compound, symmetry, system, functional, result
BSe, R3m, "sheet, 1 layer", HSE06+D3, computed smallest direct gap 4.293 eV; hole mass (harmonic mean over directions) 0.210 m_e
tetragonal sodium zinc arsenate, #82, "(100) surface, film thickness 12.8 Å", DFT-LDA, computed smallest direct gap 2.451 eV